Simulation summary

Sc23ReSe24S24 in P1; r2SCAN; density: 4.18 g cm⁻³; E_hull (compound itself excluded from the hull): 102 meV per atom; E_coh: 4.84 eV per atom
Er2InTe in R-3m; r2SCAN; density: 8.40 g cm⁻³; E_hull (compound itself excluded from the hull): 84 meV per atom; density of states at the Fermi energy: 0.36 per eV per atom
ZrTi2O in Cmmm; r2SCAN; density: 5.69 g cm⁻³; E_hull (compound itself excluded from the hull): -30 meV per atom; E_coh: 6.02 eV per atom; density of states at the Fermi energy: 0.58 per eV per atom
zinc-blende HgTe, treated as non-magnetic; r²SCAN+rVV10; density: 7.83 g cm⁻³; E_coh: 1.76 eV per atom; density of states at the Fermi energy: 0.005 per eV per atom [experiment: HgTe (F-43m): density = 8.17 g/cm³, cohesive energy = 1.6 eV per atom (298 K)]